DFT results

Task: estimate the OFR2 result for neutral antisite gallium on the aluminum sublattice (GaAl) (site 5 of 5) in monoclinic Ga₂Al₅PAs₆ in Cm (relative to the pure elements, supercell of 28 atoms) (remark: doubtful: it includes the strain energy of another functional's geometry).
Answer: defect formation enthalpy ΔH_f 0.32 eV

Task: estimate the rMS-RPBEl result for the neutral gallium self-interstitial (Gaᵢ) in orthorhombic Ga₆As₅Sb in Pmm2 (relative to the pure elements, supercell of 24 atoms) (remark: doubtful: it includes the strain energy of another functional's geometry).
Answer: defect formation enthalpy ΔH_f 2.38 eV